Ta2Ti3C5 (space group R-3m, #166) was studied in GGA-PBEsol, where its average DOS within approximately ±0.4 eV of the Fermi level equals 0.270 states/eV per atom.
Within v2-sregTM, AlInB2Sb3As (space group Cm) is found to have an average DOS within approximately ±0.4 eV of the Fermi level of 0.143 states/eV per atom.